A Ru interstitial defect (Ruᵢ) in ordered Ge₀.₂₅Si₀.₇₅ [P4̄m2] (an ordered alloy) was studied in hybrid DFT (HSE06), where its nearest-neighbour Ru–Si distance, charge state +1 equals 2.43 Å.

the vapor-phase conversion of SiH₂Cl₂ and AlI₃ into SiH₂ClI and AlClI₂ by exchange of ligands was studied in transition-state theory with Eckart tunneling on CCSD(T)//ωB97X-D3(BJ) (remark: not checked against measurements; its basis overbinds saddles with such heavy atoms, so the barrier is probably too low), where its log10(k∞/cm³ molecule⁻¹ s⁻¹) at 100 °C equals -22.2, its log10(k∞/cm³ molecule⁻¹ s⁻¹) at 200 °C equals -20.7, its log10(k∞/cm³ molecule⁻¹ s⁻¹) at 300 °C equals -19.6 and its log10(k∞/cm³ molecule⁻¹ s⁻¹) at 400 °C equals -18.9.

Within transition-state theory on HSE06-D3(BJ)//r²SCAN+rVV10, the reaction O-H* + Mo(PhEt)2 → O-Mo(PhEt)(PhEt·H)* (Mo(PhEt)2 = bis(ethylbenzene)molybdenum) at a full inhibitor layer of acetylacetone (enol) (bound by Hacac + OH* → C5H7O2* + H2O; 3.6 per nm²) on OH-terminated amorphous Al₂O₃ (7.2 OH nm⁻²) (1.11 nm² cell, gas at 10 Pa) (remark: not checked against measurements; a higher saddle may lie on the way; crowded by its periodic images; one patch of a glass that a learned potential made; the product can fall back, so it assumes a further step that takes 1 s; the slab has a lower form; with estimated vibrations) is found to have a common logarithm of the net per-site reaction rate in s⁻¹ at 150 °C, competition from other reactions ignored of -53.3, a common logarithm of the net per-site reaction rate in s⁻¹ at 250 °C, competition from other reactions ignored of -45.4 and a common logarithm of the net per-site reaction rate in s⁻¹ at 350 °C, competition from other reactions ignored of -40.7.

Within RPBE on rescaled r²SCAN geometries, a freestanding [100]-oriented nanowire, 0.43 nm in diameter, of rhodium silicide (RhSi) [Pnma] (6 atoms per repeat, as Rh3Si3) (remark: not checked against measurements; partly reconstructed from the ideal cut) is found to have an energy per atom relative to the bulk crystal at 0 K of 1.312 eV atom⁻¹ and an effective surface energy γ_eff at 0 K (excess energy per nominal area) of 1.63 J m⁻².

F atom elimination from ReO₂F upon gas-phase electron capture to leave the ReO₂⁻ anion was studied in r²SCAN-D4//ωB97X-D3(BJ) (remark: not checked against measurements), where its reaction threshold energy from thermochemistry at 0 K equals 3.79 eV.

An O atom (bonded to 3 Ga and 1 Zn; to 2 Ga and 1 Zn without the defect; 3.24 Å from the defect) at interstitial H (charge -1; as a hydroxyl; nearest metals Ga at 2.4 Å, Zn at 2.6 Å, Ga at 2.6 Å, Ga at 2.6 Å and In at 2.9 Å) in amorphous In-Ga-Zn oxide (In:Ga:Zn = 2:1:1) was studied in DFT (r2SCAN) (remark: not checked against measurements; a learned potential made the glass; the structure isn't a minimum in HSE06; metals trap two of the electrons, and in HSE06 such forms are almost never as stable as charge +1; includes a lasting rearrangement of the glass; without the cell's charged background, about 0.2 eV higher per unit of positive charge; with the core hole its sign may differ), where its O 1s BE shift (initial state only) vs. mean O BE of the defect-free film equals 0.67 eV and its initial-state ΔBE(O 1s) vs. the same atom without the defect equals 0.83 eV.

Within DFT (LDA), layered hexagonal (held flat) AlN with In on 8.33% of the cation sites (clamped to the wurtzite phase's (0001) plane at +1% biaxial strain, one quasi-random Al44In4N48 cell) (remark: not checked against measurements) is found to have a ΔE vs. wurtzite film of 371.9 meV per formula unit.

a free-standing (110) film of 8 cation layers cut from monoclinic (P21/c) Hf0.5Zr0.5O2 (Hf and Zr in alternate planes, with 5 H2O taken up on each face per 38 Å² cell) was studied in r²SCAN+rVV10 (remark: not checked against measurements; some molecules are loosely bound and turn easily; sensitive to the arrangement of H), where its average bond distance in metal layer 7 counting from the face with the higher vacuum energy equals 2.135 Å and its average bond distance in metal layer 8 counting from the face with the higher vacuum energy equals 2.128 Å.

CH₃C(C)CH₃* → CH₃C(C)CH₂* + H* on the Si-terminated Mo₅Si₃(110) surface was studied in harmonic transition-state theory on rev-vdW-DF2 (remark: this method missed its lab check on barriers), where its log₁₀ of the forward rate constant kf (s⁻¹) at 200 °C equals 3.9, its log₁₀ of the forward rate constant kf (s⁻¹) at 300 °C equals 5.5, its log₁₀ of the forward rate constant kf (s⁻¹) at 400 °C equals 6.7 and its log10 of the backward rate constant in site⁻¹ s⁻¹ at 300 °C and unit coverages equals 4.4.

the 180° domain wall on (010) in polar orthorhombic (Pca21) Hf0.5Zr0.5O2 (with the tetragonal pattern reversed and the polar layers in register, which is locally Pbca, cations ordered in planes that alternate along c, at +2% biaxial strain across the polar axis) was studied in r²SCAN+rVV10, where its mean Hf bond length in the bulk-like region of a domain equals 2.164 Å, its mean Zr bond length in the bulk-like region of a domain equals 2.180 Å, its lav(Hf), domain wall equals 2.161 Å, its lav(Zr), domain wall equals 2.176 Å, its mean bond length about Hf atoms at the energy maximum along the wall-migration path equals 2.174 Å and its mean bond length about Zr atoms at the energy maximum along the wall-migration path equals 2.178 Å.

Within r²SCAN on r²SCAN+rVV10 geometries, a Mo atom (in F4Mo; bonded to 4 F, and to Mo of the surface) of reacted MoF6 (split into F4Mo (on Mo) and 2 × F (on Mo)) on bare Mo(110) (coverage 0.89 per nm²) (remark: other products may be lower) is found to have a net Bader charge of the molybdenum atom in the ground state of 1.49 e, a Bader charge on core-ionised Mo, counting the hole's positive charge of 1.13 e and an increase in the adsorbate's Bader electron population with the core hole (an overestimate of the charge transfer) of 1.27.

Ru substituting for Al at the Σ5 (310)[001] symmetric tilt grain boundary in CsCl-type RuAl (3.55 solute atoms per nm²) was studied in DFT (r2SCAN), where its shortest ruthenium-aluminum distance equals 2.41 Å, its nearest-neighbour Ru–Ru spacing (minimum) equals 2.58 Å, its q_Bader(Ru solute) equals -0.78 e and its expansion normal to the boundary relative to the clean boundary equals -0.01 Å.

An O atom (bonded to 3 Ga; 2.70 Å from the defect) at an O vacancy (charge 0; the missing O was bonded to 3 Ga; nearest metals Ga at 1.4 Å, Ga at 1.6 Å, Ga at 2.1 Å, Ga at 3.0 Å and Ga at 3.4 Å) in amorphous Ga2O3 was studied in HSE06 on r²SCAN geometries (remark: such values missed their lab check; a learned potential made the glass), where its C_Q (e²qQ/h) of ¹⁷O equals 4.18 MHz.

The reaction O-H* + Ru(acac)3 → O-Ru(acac)2* + Hacac (Ru(acac)3 = tris(acetylacetonato)ruthenium) on amorphous TiO2 with 4.1 OH per nm² (1.46 nm² cell) was studied in r²SCAN+rVV10 (remark: one patch of a glass that a learned potential made; the saddle covers only part of the step), where its ΔE_ZPE of the transition state with respect to the isolated reactants equals 0.02 eV.

Within BEEF-vdW on rescaled rev-vdW-DF2 geometries, inward migration of N at the Al₃Ta(110) surface with Al termination (1.4 N atoms/nm², from its most stable site on the surface to that up to 2.15 Å deep) (remark: not checked against measurements; a lower route may have been missed) is found to have an overall activation energy (no ZPE) of 1.94 eV.

Within DD-PBE0 on HSE06 geometries, Au on Si's site next to N on Si's site in diamond cubic Si [Fd-3m] (charge 0, spin 1, about C3v symmetry, nucleus: Si with 4 Si at 2.35 to 2.36 Å, 7.7 Å from the atom with the most spin, mean of 6 alike) (remark: the ground state is unsure; the isotropic part lacks core polarization) is found to have an isotropic part of the ²⁹Si hyperfine tensor of -3.69 MHz and an anisotropic HF interaction constant b for ²⁹Si (defined by A∥ = a + 2b) of -1.12 MHz.

Within PBEsol ΔSCF on r²SCAN geometries, a vanadium-for-Zn substitution in zinc oxide (ZnO) (charge +3, atom: O with 1 V at 1.74 Å and 3 Zn at 2.19 Å, 1.7 Å from the defect) (remark: such values missed their lab check; less sure, as charge may have moved towards the hole) is found to have an O 1s BE shift vs. pristine crystal of 2.23 eV.

gaseous Cu(OEt)⁺ (doublet, cation of: ethoxocopper) was studied in ωB97X-D3(BJ), where its copper–oxygen distance equals 1.884 Å.

gaseous Rh(EtCp)(CO)2 (10 Pa in 100 Pa of N2) was studied in unimolecular rate theory on ωB97M-V//PBE0-D3(BJ) (remark: this method missed its lab check on main-group rates; a ground state's spin is unsure), where its log10 of an upper bound on the summed rates of all one-step unimolecular decomposition channels in s⁻¹ at 100 °C equals -10.8, its log10 of an upper bound on the summed rates of all one-step unimolecular decomposition channels in s⁻¹ at 200 °C equals -4.7, its log10 of an upper bound on the summed rates of all one-step unimolecular decomposition channels in s⁻¹ at 300 °C equals -0.7, its log10 of an upper bound on the summed rates of all one-step unimolecular decomposition channels in s⁻¹ at 400 °C equals 2.1 and its temperature at which the maximum estimate of the total one-step unimolecular dissociation rate reaches 0.01 s⁻¹ equals 260 °C.

Within HSE06 on r²SCAN+rVV10 geometries, wurtzite AlN co-doped with Mg (8.33% of cation sites) and Ti (8.33% of cation sites) ((0001) film at -3% biaxial strain, one quasi-random Al40Mg4Ti4N48 cell, lowest unconstrained path found for polarization reversal in 48 formula units) (remark: not checked against measurements) is found to have an activation barrier for ferroelectric switching of 86.4 meV per formula unit.

Within LAK on r²SCAN geometries, an O atom (bonded to 3 Ga and 1 Zn; 3.27 Å from the defect) at interstitial H (charge -1; as H on metal; nearest metals Ga at 1.6 Å, Zn at 2.5 Å, Ga at 2.7 Å, In at 2.9 Å and In at 3.3 Å) in amorphous indium gallium zinc oxide with an atomic ratio of In:Ga:Zn = 1:4:1 (remark: such values missed their lab check; a learned potential made the glass; usually not the lowest form at this charge; the sign means little, as η is near 1) is found to have a C_Q (e²qQ/h) of ¹⁷O of 2.29 MHz.

Within harmonic transition-state theory on RPBE//rev-vdW-DF2, the decomposition of Al(CH₃)₃* to Al(CH₃)₂* + CH₃* on the (111) face of Al₃Sc terminated by both aluminum and scandium and carrying 16.4 Al adatoms per square nanometer (1.16 nm² cell) (remark: the surface itself rearranges; only an estimate, as no saddle converged) is found to have a log10 of the reactive sticking coefficient at 300 °C of -0.6.

the reaction C₂H₅I(g) + e⁻ → CH₂I⁺(g) + CH₃(g) + 2e⁻ (parent molecule: iodoethane) was studied in CCSD(T)//ωB97X-D3(BJ), where its reaction threshold energy from thermochemistry at 0 K equals 12.03 eV.

Within rev-vdW-DF2, the HfS₂/Ga₂S₃ heterobilayer with polar α-In₂Se₃-type Ga₂S₃ (1×1 on 1×1 cells, the polar layer strained to fit, the polar layer's dipole away from HfS2, which lies on its sixfold side) (remark: not checked against measurements) is found to have a top of the HfS₂ valence band referred to the vacuum level under the polar layer of -5.150 eV, a conduction band offset of HfS₂ relative to the polar layer of -0.163 eV and a conduction band minimum of HfS₂ relative to the vacuum level below the polar layer of -4.023 eV.